Computed values

When the reaction O-H* + Hf(NEtMe)4 → O-Hf(NEtMe)3* + HNEtMe (Hf(NEtMe)4 = tetrakis(ethylmethylamido)hafnium) at a full inhibitor layer of ethanol (bound by EtOH + OH* → C2H5O* + H2O; 5.9 per nm²), less one molecule per cell, on amorphous HfO2 with 6.7 OH per nm² (1.19 nm² cell) is calculated with r²SCAN+rVV10 (remark: one patch of a glass that a learned potential made), the reacting H-N distance at the transition state is 1.31 Å, the reacting Hf-O distance at the transition state is 2.48 Å, the reacting O-H distance at the transition state is 1.22 Å and the reacting Hf-N distance at the transition state is 2.24 Å.
When the reaction [C6H5N]H* + Hf(NMe2)4 → [C6H5N]Hf(NMe2)3* + HNMe2 (Hf(NMe2)4 = tetrakis(dimethylamido)hafnium) at a full inhibitor layer of aniline (bound by aniline → C6H6N* + ½ H2; 2.7 per nm²), less one molecule per cell, on bare W(110) slab (1.48 nm² supercell) is calculated with r²SCAN+rVV10, the reacting H-N distance at the transition state (shorter of two) is 1.23 Å, the reacting H-N distance at the transition state (longer of two) is 1.43 Å, the reacting Hf-N distance at the transition state (shorter of two) is 2.19 Å and the reacting Hf-N distance at the transition state (longer of two) is 3.92 Å.